DFT results

RuGa2 (space group P4/mmm); HSE06; bulk modulus 148 GPa
Hf5Au3 (space group P4/mmm); MACE-MPA-0 (machine-learned potential); bulk modulus 142 GPa